Calculated properties

In2TeS [Fmmm] (-1.6% biaxial strain in the (001) plane) was studied in DFT-r2SCAN, where its maximum distance from Te to its first-shell neighbors equals 2.800 Å and its out-of-plane strain ε⊥ for the (001) orientation equals 1.119 %.